Calculated properties

According to GGA-PBEsol, a Sn atom occupying a Ge lattice site in Ge$_{2}$Ru$_{2}$Th (I4/mmm) (1-in-10 replacement) has an electronic DOS in a window of about ±0.4 eV centered on the Fermi energy of 0.502 states/eV per atom.
At the revPBE level, cubic perovskite barium tin oxide shows a calculated band gap of 0.00 eV. When it is measured, the band gap is 3.0 eV.
According to MACE-MPA-0 (machine-learned potential), AsGaIn$_{2}$P$_{2}$ (Cm) has an isotropic shear modulus μ (Hill approximation) of 28.87 GPa, a Young's modulus (Voigt–Reuss–Hill average) of 75.32 GPa, a frequency of the highest optical mode at Γ in the computed cell of 329.5 cm⁻¹, a ν$_{VRH}$ of 0.304, an empirically estimated Vickers hardness of 4.359 GPa and a polycrystalline longitudinal elastic wave velocity v$_{l}$ of 4.666 km s⁻¹.
According to PBE+D3(BJ), BiSb$_{2}$ScSe$_{3}$Te$_{3}$ (Pm) has a calculated lowest direct band-gap energy E$_{dir}$ of 0.790 eV.
At the GGA-PBE level, ordered ZnSe$_{0.5}$Te$_{0.5}$ (R3m) shows a formation energy per atom of -0.56 eV atom⁻¹.
According to LDA, GaGe$_{2}$SbTe$_{5}$ (P3m1) has an electronic DOS in a window of about ±0.4 eV centered on the Fermi energy of 0.351 states/eV per atom.
At the r2SCAN+D3(BJ) level, As substituting for S (site 4 of 4) in NbMoS4 (P-3m1) (4.17% As) (remark: doubtful) shows an electronic DOS in a window of about ±0.4 eV centered on the Fermi energy of 0.436 states/eV per atom.
According to PW91, a neutral Mg vacancy (6-fold site) in Mg2TiSiO6 (Cm) (30-atom cell, from the pure elements) (remark: doubtful: it includes the strain energy of another functional's geometry) has an energy of formation of 7.79 eV.